Computed values

Mg₂HgSe₂S (Cmc2₁) | MS2 | hole mass (harmonic mean over directions): 0.538 m_e
Sn2GeSeTe2 (P-3m1) | optB88-vdW (remark: doubtful: the gap is so narrow that the bands may be inverted) | hole mass (harmonic mean over directions): 0.065 m_e